{"compound": "Hf8C3N2 (111) surface", "space_group": "C2/m", "method": "r2SCAN", "surface energy [J m-2]": 2.32}
{"compound": "Li2NiGa", "space_group": "F-43m", "method": "r2SCAN", "shear modulus μ [GPa]": 40, "modulus of elasticity [GPa]": 101}